When a vacant O site neighboring Nb incorporated on the Hf sublattice (Va_O–Nb_Hf) in monoclinic HfO₂ (space group P2₁/c, monoclinic) (O site in a shell of 4 Hf, mean radius 2.20 Å, charge states -2 and -3 with net moments of 1 μB and 2 μB respectively, the -3 state being metastable) is calculated with DD-r2SCAN (remark: such values missed their lab check), the vertical photoionisation energy for electron release from charge state -3 is 1.18 eV.